{"compound": "monoclinic ordered Si0.5Ge0.5", "space_group": "C2/m, monoclinic", "system": "neutral Ge on the Si site (GeSi) (site 1 of 3), 36-atom cell, Si-rich", "method": "SevenNet-0 (machine-learned potential)", "defect formation energy [eV]": 0.04}
{"compound": "BiSbSeTe2", "space_group": "P21/m", "method": "MACE-MPA-0+D3(BJ) (machine-learned potential)", "bulk modulus [GPa]": 34}
{"compound": "delta-GaSe", "space_group": "P6_3mc, hexagonal", "system": "atomically thin sheet, 4 layers", "method": "r2SCAN+D4", "remark": "doubtful", "mean electron mass [m_e]": 0.15}
{"compound": "Ni2HgPb", "space_group": "P-6m2", "method": "PET-OMat-S (machine-learned potential)", "elastic constant C44 [GPa]": 27.04, "highest zone-centre vibration of the computed cell [cm⁻¹]": 212.3}
{"compound": "orthorhombic ordered Hf0.5Ti0.5O2 (010) surface", "space_group": "P2_12_12, orthorhombic", "system": "10.1 Å film", "method": "DFT-HSE06", "calculated smallest direct gap [eV]": 4.475}
{"compound": "TaNbC2", "space_group": "C2", "method": "DFT-PBE", "energy of formation [eV/atom]": -0.14}
{"compound": "tetragonal CdCl2", "space_group": "P-4m2, tetragonal", "system": "atomically thin sheet, 2 layers", "method": "r2SCAN+D3(BJ)", "mean electron mass [m_e]": 0.46}
{"compound": "Nb (111) surface", "system": "3.8 Å film", "method": "DFT-r2SCAN", "density of states within about 0.2 eV of the Fermi level [states/eV per atom]": 1.097}